DFT results

We ran PBEsol on trigonal InY2AlN4 in P3m1, no. 156 (P3m1 ordering, 30% unlike pairs) and found that its configurational energy relative to the ordered P3m1 structure containing 40% unlike pairs is 3.915 meV/atom. When Mg2CdZnO4 in P3m1 (P3m1 order with 30% unlike pairs) is calculated with revPBE (remark: doubtful: it includes the strain energy of another functional's geometry), the configurational energy relative to the ordered P3m1 structure containing 40% unlike pairs is 3.742 meV/atom. We ran PET-OMat-S (machine-learned potential) on trigonal Ga2InAlP4 in P3m1, no. 156 (P3m1 ordering, 30% unlike pairs) and found that its configurational energy relative to the ordered P3m1 structure containing 40% unlike pairs is -0.962 meV/atom.